Within r2SCAN+rVV10, a surface O atom (bonded to Si, and to Hf of the adsorbate; 0.2 Å above the adsorbate-free surface's top heavy atom) beside reacted Hf(NEt2)4 (turned into C16H41HfN4 (with H from the slab, on O)) on α-cristobalite SiO2(101) with 4.9 single silanols per nm² (coverage 0.61 per nm²) (remark: other products may be lower) is found to have an oxygen–silicon bond length of 1.58 Å and an oxygen–hafnium bond distance to the adsorbate of 2.12 Å.